Computed values

reaction Ti(CH3CH(CH3)OH)(CH3CH(CH3)O)2N* → Ti(CH3CH(CH3)O)2N* + CH3CH(CH3)OH* on N/Ti-terminated TiN(100) by RPBE//rev-vdW-DF2 (remark: this method puts whole depositions too far uphill) -> reaction energy at infinite separation of the adsorbed species -0.03 eV
the reaction CH3N* → CH2N* + H* on Ni(111) by RPBE//rev-vdW-DF2 (remark: not checked against measurements) -> reaction energy at infinite separation of the adsorbed species 0.31 eV
reaction Ti(N(CH3)2)3(Cp)* → Ti(cyclo[CCHCHCHCH])(N(CH3)2)3* + H* on Si-terminated C54-TiSi2(111) by RPBE//rev-vdW-DF2 (remark: this method puts whole depositions too far uphill; the surface itself rearranges) -> reaction energy at infinite separation of the adsorbed species 0.40 eV
a-SiBCN (8 at.% H, Si28B24N54C8H10 supercell), reaction Si-N + H2 → Si-H + H-N of one molecule with one Si-N bond, at one representative 1.75 Å Si–N bond, attacked Si coordinated by 4 N, leaving N by 1 B and 2 Si at 109° and 129° to that bond by PBE0-D3(BJ) on r2SCAN+rVV10 geometries (remark: the same calculation in r2SCAN+rVV10 missed its lab check on reaction energies; the glass is a bond-switching model; other bonds change too; this glass's gap and easiest reactions may be those of defects; the attacked bond doesn't fully break) -> overall reaction energy from the free gas molecule and guest-free glass to the product (negative if downhill) 1.67 eV
surface step SiHF(ads) → SiH(ads) + F(ads) on CsCl-structured RuSi(110) with mixed Ru/Si termination by r2SCAN+rVV10//rev-vdW-DF2 (remark: not checked against measurements) -> reaction energy at infinite separation of the adsorbed species 0.80 eV
hydrogen-covered silicon (001)-2×1 surface with a single subsurface phosphorus atom immediately under the reacting site, reaction SiCl2(g) + H* → SiHCl2* (insertion in a surface bond) at a surface Si atom, cell cross-section 2.36 nm² parallel to the surface by rev-vdW-DF2//r2SCAN+rVV10 (remark: not checked against measurements; other bonds change too) -> ΔE_rxn from the separated reactants to the product -1.71 eV
reaction TaH2(Cp)* → TaH(Cp)* + H* on Si-terminated TaSi2(10-12) by rev-vdW-DF2 (remark: this method puts whole depositions too far uphill; the surface itself rearranges) -> reaction energy at infinite separation of the adsorbed species -0.17 eV
decomposition of adsorbed SiI3N(C(CH3)(NCH(CH3)2))(CH(CH3)2) to adsorbed SiI2N(C(CH3)(NCH(CH3)2))(CH(CH3)2) and an adsorbed iodine atom on the Ni termination of δ-Ni2Si(100) (indexed with b < a < c) by rev-vdW-DF2 (remark: not checked against measurements; a lower, chelated state may have been missed) -> reaction energy at infinite separation of the adsorbed species -2.04 eV
OH(ads) → H(ads) + O(ads) on Ir(111) with 9.7 O atoms per nm² preadsorbed, 1.03 nm² of surface per periodic cell by r2SCAN+rVV10//rev-vdW-DF2 (remark: not checked against measurements; the layer rearranges into a higher form than its reference, and a lower one may exist; the search may have missed a lower arrangement of the layer) -> reaction energy at infinite separation of the adsorbed species 0.73 eV
amorphous Si3N4, reaction Si-N + HCl → Si-Cl + H-N of one molecule with one Si-N bond, at one 1.66 Å bond picked for a low product, with the attacked Si bonded to 4 N, and the leaving N to 3 Si at angles of 113° and 121° to the bond by PBE0-D3(BJ) on r2SCAN+rVV10 geometries (remark: the same calculation in r2SCAN+rVV10 missed its lab check on reaction energies; a learned potential made the glass; other bonds change too; the molecule splits at another bond first; the attacked bond doesn't fully break) -> overall reaction energy from the free gas molecule and guest-free glass to the product (negative if downhill) -0.36 eV
elementary step Al(C2H5)2* + RhCl(CO)2* → Al(C2H5)2Cl* + Rh(CO)2* on Al/Rh-terminated RhAl(110) by optB88-vdW//rev-vdW-DF2 (remark: this method puts whole depositions too far uphill) -> reaction energy at infinite separation of the adsorbed species -0.87 eV
reaction Rh(C2H4)2(acac)* + O* → Rh(C2H4)2* + CH3C(O)2CHC(CH3)O* on Rh(211), acac: acetylacetonate by r2SCAN+rVV10//rev-vdW-DF2 (remark: this method puts whole depositions too far uphill; a pose with a barely broken bond is lower; the slab's lower magnetic state isn't used) -> reaction energy at infinite separation of the adsorbed species -0.82 eV
dissociation of adsorbed CH3C(CH3)CH3 into adsorbed CH3C(CH2)CH3 and H on Ru(10-11) by r2SCAN+rVV10//rev-vdW-DF2 (remark: not checked against measurements) -> reaction energy at infinite separation of the adsorbed species -0.99 eV
reaction Hf(N(CH3)2)* + H* → Hf* + HN(CH3)2* on Si-terminated HfSi(210) (axes b < c < a) by rev-vdW-DF2 (remark: this method puts whole depositions too far uphill) -> reaction energy at infinite separation of the adsorbed species 0.66 eV
SiI2N(CH3)2_ads → SiIN(CH3)2_ads + I_ads on silicon-terminated tetragonal WSi2(112) by optB88-vdW//rev-vdW-DF2 (remark: not checked against measurements) -> reaction energy at infinite separation of the adsorbed species -0.28 eV
hydroxylated α-Al2O3(1-102), with 4.1 terminal OH and 4.1 bridging OH per nm², etch step *Al + *OH + HBr(g) → *Al-Br + H2O(g) (HBr turning OH into H2O), simulation cell with a 1.22 nm² cross-section parallel to the surface by r2SCAN+rVV10 (remark: not checked against measurements) -> E_rxn, isolated reactants to isolated products -0.06 eV, best-site net reaction energy including product desorption, relative to the separated reactants -0.38 eV, reaction energy before product desorption, relative to the separated reactants -1.65 eV
the reaction cyclo[CH(SiCl2)CHCHCHCH]* → cyclo[CH(SiCl)CHCHCHCH]* + Cl* on Si-terminated CoSi2(111) by optB88-vdW//rev-vdW-DF2 (remark: not checked against measurements) -> reaction energy at infinite separation of the adsorbed species 0.08 eV
the reaction BH2Br* → BHBr* + H* on W(110) by rev-vdW-DF2 (remark: not checked against measurements) -> reaction energy at infinite separation of the adsorbed species -0.04 eV
MoOBr2(ads) → MoBr2(ads) + O(ads) on Si-terminated Mo3Si(110) by optB88-vdW//rev-vdW-DF2 (remark: this method puts whole depositions too far uphill) -> reaction energy at infinite separation of the adsorbed species 0.12 eV
amorphous Ta2O5 with 4.7 OH per nm², carrying the product of O-H* + Ru(dmbd)(CO)3 → O-Ru(CO)3(dmbd·H)*, reaction Ru(CO)3(dmbd·H)* + H2 → RuH(CO)3* + dmbd·H2, cell footprint 1.27 nm² by optB88-vdW//r2SCAN+rVV10 (remark: not checked against measurements; one patch of a glass that a learned potential made; the precursor's own reaction is doubtful; the slab has a lower form) -> reaction energy from the separated reactants to the adsorbed products -0.09 eV, ΔE, separated reactants → separated products 0.90 eV, ΔE, separated reactants → separated products, annealed surface 0.60 eV, desorption energy of the gaseous by-product 0.99 eV
transfer of a single chlorine atom from adsorbed Al(N(CH3)2)Cl2 to the aluminum-terminated RuAl(100) surface leaving adsorbed Al(N(CH3)2)Cl by optB88-vdW//rev-vdW-DF2 (remark: this method puts whole depositions too far uphill) -> reaction energy at infinite separation of the adsorbed species 0.52 eV
disordered RuO2 layer on Ru(0001), with 3.8 OH per nm² (a model of ruthenium's native oxide), reaction pyridine → C5H4N* + H* (by C-H scission), 1.57 nm² cell by optB88-vdW//r2SCAN+rVV10 (remark: not checked against measurements; its electronic state is in doubt; one patch of a glass that a learned potential made) -> reaction energy from the separated reactants to the adsorbed products -0.37 eV
bare m-ZrO2(-111), etch step PF3(g) → F (on 1 Zr) + PF2 (on 1 O and 2 Zr) (PF3 breaking its P-F bond), computational cell spanning 1.33 nm² in the surface plane by r2SCAN+rVV10 (remark: not checked against measurements) -> reaction energy ΔEr (product relative to isolated reactants) -1.50 eV
the reaction CH3NH* → CH3* + NH* on Si-terminated Mo5Si3(110) by rev-vdW-DF2 (remark: not checked against measurements) -> reaction energy at infinite separation of the adsorbed species -0.40 eV